First-principles data

Within r2SCAN+rVV10, amorphous B80N20 at 2.949 g/cm³ (remark: a learned potential made the glass; the glass is under strong stress) is found to have an isochoric specific heat capacity from harmonic phonons at 500 K of 1.51 kJ/(kg K) and an isochoric specific heat capacity from harmonic phonons at 600 K of 1.67 kJ/(kg K). Within r2SCAN+rVV10, amorphous Sb54Ge7Te25Se14 (remark: a learned potential made the glass) is found to have an isochoric specific heat capacity from harmonic phonons at 500 K of 0.217 kJ/(kg K) and an isochoric specific heat capacity from harmonic phonons at 600 K of 0.218 kJ/(kg K). amorphous Si50B41Zr9 oxide was studied in r2SCAN+rVV10 (remark: a learned potential made the glass), where its isochoric specific heat capacity from harmonic phonons at 100 K equals 0.278 kJ/(kg K), its isochoric specific heat capacity from harmonic phonons at 150 K equals 0.415 kJ/(kg K), its isochoric specific heat capacity from harmonic phonons at 200 K equals 0.534 kJ/(kg K), its isochoric specific heat capacity from harmonic phonons at 250 K equals 0.635 kJ/(kg K), its isochoric specific heat capacity from harmonic phonons at room temperature equals 0.722 kJ/(kg K) and its isochoric specific heat capacity from harmonic phonons at 400 K equals 0.859 kJ/(kg K). Within r2SCAN+rVV10, non-crystalline SiLaZrON (18.8 at.% Si, 9 at.% La, 8.3 at.% Zr, 56.2 at.% O and 7.7 at.% N) (remark: a learned potential made the glass) is found to have an isochoric specific heat capacity from harmonic phonons at 500 K of 0.592 kJ/(kg K) and an isochoric specific heat capacity from harmonic phonons at 600 K of 0.621 kJ/(kg K). Within r2SCAN+rVV10, amorphous As19Te81 (remark: a learned potential made the glass) is found to have an isochoric specific heat capacity from harmonic phonons at 100 K of 0.176 kJ/(kg K), an isochoric specific heat capacity from harmonic phonons at 150 K of 0.194 kJ/(kg K), an isochoric specific heat capacity from harmonic phonons at 200 K of 0.201 kJ/(kg K), an isochoric specific heat capacity from harmonic phonons at 250 K of 0.205 kJ/(kg K), an isochoric specific heat capacity from harmonic phonons at room temperature of 0.207 kJ/(kg K) and an isochoric specific heat capacity from harmonic phonons at 400 K of 0.209 kJ/(kg K). Within r2SCAN+rVV10, non-crystalline Se-Ge-As (32 at.% Ge and 29 at.% As, balance Se) (remark: a learned potential made the glass) is found to have an isochoric specific heat capacity from harmonic phonons at 100 K of 0.220 kJ/(kg K), an isochoric specific heat capacity from harmonic phonons at 150 K of 0.268 kJ/(kg K), an isochoric specific heat capacity from harmonic phonons at 200 K of 0.291 kJ/(kg K), an isochoric specific heat capacity from harmonic phonons at 250 K of 0.304 kJ/(kg K), an isochoric specific heat capacity from harmonic phonons at room temperature of 0.311 kJ/(kg K) and an isochoric specific heat capacity from harmonic phonons at 400 K of 0.319 kJ/(kg K). non-crystalline silicon aluminum oxide (Al/(Si+Al) = 0.25) was studied in r2SCAN+rVV10 (remark: a learned potential made the glass), where its isochoric specific heat capacity from harmonic phonons at 100 K equals 0.266 kJ/(kg K), its isochoric specific heat capacity from harmonic phonons at 150 K equals 0.420 kJ/(kg K), its isochoric specific heat capacity from harmonic phonons at 200 K equals 0.549 kJ/(kg K), its isochoric specific heat capacity from harmonic phonons at 250 K equals 0.658 kJ/(kg K), its isochoric specific heat capacity from harmonic phonons at room temperature equals 0.748 kJ/(kg K) and its isochoric specific heat capacity from harmonic phonons at 400 K equals 0.886 kJ/(kg K). non-crystalline aluminum lutetium titanium oxide (Lu/(Al+Lu+Ti) = 0.33, Ti/(Al+Lu+Ti) = 0.11) was studied in r2SCAN+rVV10 (remark: a learned potential made the glass), where its isochoric specific heat capacity from harmonic phonons at 100 K equals 0.160 kJ/(kg K), its isochoric specific heat capacity from harmonic phonons at 150 K equals 0.252 kJ/(kg K), its isochoric specific heat capacity from harmonic phonons at 200 K equals 0.329 kJ/(kg K), its isochoric specific heat capacity from harmonic phonons at 250 K equals 0.390 kJ/(kg K), its isochoric specific heat capacity from harmonic phonons at room temperature equals 0.436 kJ/(kg K) and its isochoric specific heat capacity from harmonic phonons at 400 K equals 0.498 kJ/(kg K). Within r2SCAN+rVV10, amorphous Ge38Sb19Se43 (remark: a learned potential made the glass) is found to have an isochoric specific heat capacity from harmonic phonons at 500 K of 0.290 kJ/(kg K) and an isochoric specific heat capacity from harmonic phonons at 600 K of 0.291 kJ/(kg K). amorphous Fe39Co31B20Si10 was studied in DFT (r2SCAN) (remark: a learned potential made the glass), where its isochoric specific heat capacity from harmonic phonons at 100 K equals 0.226 kJ/(kg K), its isochoric specific heat capacity from harmonic phonons at 150 K equals 0.332 kJ/(kg K), its isochoric specific heat capacity from harmonic phonons at 200 K equals 0.399 kJ/(kg K), its isochoric specific heat capacity from harmonic phonons at 250 K equals 0.442 kJ/(kg K), its isochoric specific heat capacity from harmonic phonons at room temperature equals 0.470 kJ/(kg K) and its isochoric specific heat capacity from harmonic phonons at 400 K equals 0.504 kJ/(kg K). non-crystalline Se-As (46 at.% As, balance Se) was studied in r2SCAN+rVV10 (remark: a learned potential made the glass), where its isochoric specific heat capacity from harmonic phonons at 500 K equals 0.317 kJ/(kg K) and its isochoric specific heat capacity from harmonic phonons at 600 K equals 0.319 kJ/(kg K). non-crystalline hafnium gallium oxide (Ga/(Hf+Ga) = 0.3) was studied in r2SCAN+rVV10 (remark: a learned potential made the glass), where its isochoric specific heat capacity from harmonic phonons at 500 K equals 0.361 kJ/(kg K) and its isochoric specific heat capacity from harmonic phonons at 600 K equals 0.373 kJ/(kg K). Within r2SCAN+rVV10, amorphous Ta82Al18 oxide (remark: a learned potential made the glass) is found to have an isochoric specific heat capacity from harmonic phonons at 500 K of 0.378 kJ/(kg K) and an isochoric specific heat capacity from harmonic phonons at 600 K of 0.393 kJ/(kg K). Within r2SCAN+rVV10, non-crystalline La-Y-Al-O (cation ratio La:Y:Al = 73:18:9) (remark: a learned potential made the glass) is found to have an isochoric specific heat capacity from harmonic phonons at 100 K of 0.182 kJ/(kg K), an isochoric specific heat capacity from harmonic phonons at 150 K of 0.257 kJ/(kg K), an isochoric specific heat capacity from harmonic phonons at 200 K of 0.307 kJ/(kg K), an isochoric specific heat capacity from harmonic phonons at 250 K of 0.340 kJ/(kg K), an isochoric specific heat capacity from harmonic phonons at room temperature of 0.363 kJ/(kg K) and an isochoric specific heat capacity from harmonic phonons at 400 K of 0.390 kJ/(kg K). Within r2SCAN+rVV10, non-crystalline niobium lanthanum hafnium oxide (La/(Nb+La+Hf) = 0.36, Hf/(Nb+La+Hf) = 0.27) (remark: a learned potential made the glass) is found to have an isochoric specific heat capacity from harmonic phonons at 100 K of 0.159 kJ/(kg K), an isochoric specific heat capacity from harmonic phonons at 150 K of 0.231 kJ/(kg K), an isochoric specific heat capacity from harmonic phonons at 200 K of 0.285 kJ/(kg K), an isochoric specific heat capacity from harmonic phonons at 250 K of 0.324 kJ/(kg K), an isochoric specific heat capacity from harmonic phonons at room temperature of 0.353 kJ/(kg K) and an isochoric specific heat capacity from harmonic phonons at 400 K of 0.389 kJ/(kg K). non-crystalline hafnium lanthanum barium oxide (Hf0.77La0.18Ba0.05O1.86) was studied in r2SCAN+rVV10 (remark: a learned potential made the glass), where its isochoric specific heat capacity from harmonic phonons at 500 K equals 0.324 kJ/(kg K) and its isochoric specific heat capacity from harmonic phonons at 600 K equals 0.334 kJ/(kg K).